formula & space group & theory & result \\
\hline
CrMnCuAu intermetallic & I$\bar{4}$m2 & DFT (r2SCAN) & number of 3d electrons per chromium atom in filled states 5.1; DOS-weighted average of E − E$_{F}$ over occupied Cr 3d states -2.05 eV; number of 3d electrons per manganese atom in filled states 5.5; DOS-weighted average of E − E$_{F}$ over occupied Mn 3d states -3.21 eV; number of 3d electrons per copper atom in filled states 9.8; DOS-weighted average of E − E$_{F}$ over occupied Cu 3d states -2.99 eV \\
Mg$_{6}$Rh$_{5}$Bi intermetallic & Immm & DFT (r2SCAN) & number of 4d electrons per rhodium atom in filled states 8.9; DOS-weighted average of E − E$_{F}$ over occupied Rh 4d states -2.04 eV; number of 6s electrons per bismuth atom in filled states 1.8; DOS-weighted average of E − E$_{F}$ over occupied Bi 6s states -11.86 eV; number of 6p electrons per bismuth atom in filled states 4.0; DOS-weighted average of E − E$_{F}$ over occupied Bi 6p states -4.02 eV \\
TlPbNpBr6 & P-31c & r2SCAN+U & number of 6d electrons per neptunium atom in filled states 1.7; number of 5f electrons per neptunium atom in filled states 4.2; occupied Np 5f band center relative to the valence band maximum -0.36 eV; number of 4p electrons per bromine atom in filled states 5.4; occupied Br 4p band center relative to the valence band maximum -2.37 eV \\
Pd$_{4}$Au$_{3}$Bi intermetallic & I4/mmm & DFT (r2SCAN) & number of 4d electrons per palladium atom in filled states 9.4; DOS-weighted average of E − E$_{F}$ over occupied Pd 4d states -2.59 eV; number of 5d electrons per gold atom in filled states 9.7; DOS-weighted average of E − E$_{F}$ over occupied Au 5d states -4.14 eV; number of 6s electrons per bismuth atom in filled states 1.8; DOS-weighted average of E − E$_{F}$ over occupied Bi 6s states -11.40 eV \\
ZrTiCuAu & P4mm & DFT (r2SCAN) & number of 4d electrons per zirconium atom in filled states 3.2; DOS-weighted average of E − E$_{F}$ over occupied Zr 4d states -1.71 eV; number of 3d electrons per titanium atom in filled states 2.9; DOS-weighted average of E − E$_{F}$ over occupied Ti 3d states -1.47 eV; number of 3d electrons per copper atom in filled states 9.7; DOS-weighted average of E − E$_{F}$ over occupied Cu 3d states -3.21 eV \\
AgNa$_{2}$SbCl$_{6}$ & R3 & r2SCAN+rVV10 & number of 4d electrons per silver atom in filled states 9.9; occupied Ag 4d band center relative to the valence band maximum -2.07 eV; number of 5s electrons per antimony atom in filled states 2.0; occupied Sb 5s band center relative to the valence band maximum -7.59 eV; number of 5p electrons per antimony atom in filled states 1.9; number of 3p electrons per chlorine atom in filled states 5.6 \\
BiMoS (bismuth molybdenum sulfide) & C2/m & r2SCAN+rVV10 & number of 3p electrons per sulfur atom in filled states 4.3; DOS-weighted average of E − E$_{F}$ over occupied S 3p states -4.47 eV \\
K$_{2}$Mn$_{3}$H$_{4}$P$_{4}$O$_{12}$ & R$\bar{3}$m & r2SCAN+U & number of 3p electrons per phosphorus atom in filled states 1.5; occupied P 3p band center relative to the valence band maximum -6.21 eV; number of 2p electrons per oxygen atom in filled states 5.1; occupied O 2p band center relative to the valence band maximum -3.72 eV \\
LaAuGa & C2/m & DFT (r2SCAN) & number of 5d electrons per lanthanum atom in filled states 2.1; DOS-weighted average of E − E$_{F}$ over occupied La 5d states -2.45 eV; number of 4f electrons per lanthanum atom in filled states 0.2; DOS-weighted average of E − E$_{F}$ over occupied La 4f states -1.84 eV; number of 5d electrons per gold atom in filled states 9.5; DOS-weighted average of E − E$_{F}$ over occupied Au 5d states -4.83 eV \\
Ag2ZnPdF6 & P21/c & DFT (r2SCAN) & number of 4d electrons per silver atom in filled states 9.9; occupied Ag 4d band center relative to the valence band maximum -1.09 eV; number of 3d electrons per zinc atom in filled states 9.9; occupied Zn 3d band center relative to the valence band maximum -4.43 eV; number of 4d electrons per palladium atom in filled states 8.4; occupied Pd 4d band center relative to the valence band maximum -1.91 eV \\
CaSr$_{3}$Sb$_{2}$O$_{9}$ & P2$_{1}$/c & DFT (r2SCAN) & number of 5s electrons per antimony atom in filled states 0.7; occupied Sb 5s band center relative to the valence band maximum -7.51 eV; number of 5p electrons per antimony atom in filled states 1.1; occupied Sb 5p band center relative to the valence band maximum -4.03 eV; number of 2p electrons per oxygen atom in filled states 5.2; occupied O 2p band center relative to the valence band maximum -1.64 eV \\
Ta$_{3}$Nb$_{4}$Co$_{6}$ intermetallic & R$\bar{3}$m & DFT (r2SCAN) & number of 5d electrons per tantalum atom in filled states 4.1; DOS-weighted average of E − E$_{F}$ over occupied Ta 5d states -2.46 eV; number of 4d electrons per niobium atom in filled states 4.3; DOS-weighted average of E − E$_{F}$ over occupied Nb 4d states -2.28 eV; number of 3d electrons per cobalt atom in filled states 7.8; DOS-weighted average of E − E$_{F}$ over occupied Co 3d states -2.30 eV \\
FeRuIr$_{4}$ intermetallic & Cmc2$_{1}$ & DFT (r2SCAN) & number of 3d electrons per iron atom in filled states 6.5; DOS-weighted average of E − E$_{F}$ over occupied Fe 3d states -3.50 eV; number of 4d electrons per ruthenium atom in filled states 7.2; DOS-weighted average of E − E$_{F}$ over occupied Ru 4d states -3.19 eV; number of 5d electrons per iridium atom in filled states 7.9; DOS-weighted average of E − E$_{F}$ over occupied Ir 5d states -3.83 eV \\
LaY3Mg2 & P4/mmm & DFT (r2SCAN) & number of 5d electrons per lanthanum atom in filled states 2.5; DOS-weighted average of E − E$_{F}$ over occupied La 5d states -0.81 eV; number of 4f electrons per lanthanum atom in filled states 0.1; DOS-weighted average of E − E$_{F}$ over occupied La 4f states -0.39 eV; number of 4d electrons per yttrium atom in filled states 2.3; DOS-weighted average of E − E$_{F}$ over occupied Y 4d states -0.93 eV \\
La$_{2}$CoGaC (lanthanum cobalt gallium carbide) & P4/mmm & DFT (r2SCAN) & number of 4s electrons per gallium atom in filled states 1.3; DOS-weighted average of E − E$_{F}$ over occupied Ga 4s states -5.88 eV; number of 4p electrons per gallium atom in filled states 2.0; DOS-weighted average of E − E$_{F}$ over occupied Ga 4p states -1.34 eV; number of 2p electrons per carbon atom in filled states 3.3; DOS-weighted average of E − E$_{F}$ over occupied C 2p states -2.91 eV \\
NiFe$_{3}$Cr$_{2}$P$_{6}$O$_{24}$ & P1 & r2SCAN+U & number of 3d electrons per nickel atom in filled states 8.0; occupied Ni 3d band center relative to the valence band maximum -3.34 eV; number of 3d electrons per iron atom in filled states 5.6; occupied Fe 3d band center relative to the valence band maximum -5.62 eV; number of 3d electrons per chromium atom in filled states 4.0; occupied Cr 3d band center relative to the valence band maximum -2.45 eV \\